calcium squarate (CaC₄O₄) in No. 15
functional: DFT (r2SCAN)
E_form: -1.24 eV/atom

CaNi₃Zn₂ in No. 189
functional: DFT (r2SCAN)
density ρ: 6.56 g/cc
energy relative to competing phases: -17 meV per atom
atomisation energy per atom: 3.42 eV/atom
electronic DOS g(E_F): 0.45 per eV per atom

ZnAlAsSe in Pmm2
functional: DFT (r2SCAN)
density ρ: 4.48 g/cc
energy relative to competing phases: 40 meV per atom
atomisation energy per atom: 3.31 eV/atom

La2AlSiH3 in Pm
functional: DFT (PBEsol)
resistivity of a square wire of width 8 nm at 300 K: 61.8 μΩ cm

B2 ScAl in Pm-3m
functional: anisotropic Eliashberg theory in PBEsol
anisotropic Eliashberg T_c: 0.0 K

K2Zn(CO3)2 in R-3m
functional: hybrid DFT (HSE06)
calculated E_gap: 5.05 eV

alpha-manganese telluride, transition: Néel
functional: r²SCAN+rVV10 fit to orders
Curie-Weiss temperature from energy mapping: -802 K
magnon bandwidth from energy mapping: 63 meV
magnon velocity v_m by energy-mapping analysis: 31.0 km/s
experimental value: Curie-Weiss temperature -690 K (hexagonal, polycrystal, magnetic susceptibility)

K₂Ta₂WO₉ in No. 157, temperature: 800
functional: PET-MAD corrected by r²SCAN, by classical dynamics at 300 K
linear thermal expansion coefficient at 300 K from molecular dynamics with a DFT-corrected potential: 6.5 10⁻⁶/K